DFT results

DFT-LDA predicts that Cd2Zn4Se3Te3 in P3m1 (remark: doubtful: it includes the strain energy of another functional's geometry) has a ΔH_f of -0.46 eV per atom.
GGA-PBEsol predicts that TiAu3 in Pmmn has a ΔH_f of -0.37 eV per atom.
HSE06 hybrid DFT predicts that LuHgPb in P6_3/mmc has a lowest zone-center optical phonon frequency (negative if imaginary) of -37.79 cm-1.
GGA-PBEsol gives Ga2AlN2P in Imm2 (remark: without LO-TO splitting) a highest-frequency Γ mode without LO–TO splitting of 651 cm-1.
PET-OMat-S (machine-learned potential) gives ZrSi2 in P6_222 a ΔH_f of -0.51 eV per atom. In experiments on ZrSi2 (Cmcm), the formation enthalpy is -162 kJ/mol.
PBE0 gives ordered Hg0.75Zn0.25S0.75Te0.25 in Pm a calculated VBM–CBM gap of 1.19 eV.
GW (G0W0@r²SCAN) gives ordered In0.875Ga0.125Se0.5S0.5 in P3m1 ((0001) in-plane biaxial strain of +3%, no out-of-plane cell relaxation) a calculated VBM–CBM gap of 1.15 eV.
r2SCAN meta-GGA gives CuAl in Pm-3m (on the lattice of NiAl) a mean density of states in a window of roughly ±0.2 eV centred on E_F of 0.254 states/eV per atom, a Fermi-surface average of v_F of 8.973 10⁵ m/s, a Hill-averaged shear modulus G_H of 34.58 GPa, a polycrystalline Young's modulus (Hill) of 98.12 GPa, an elastic stiffness constant C12 of 199.8 GPa and an elastic stiffness constant C44 of 105.8 GPa. When unstrained CuAl (body-centred orthorhombic) is measured, the Young's modulus is 138 GPa.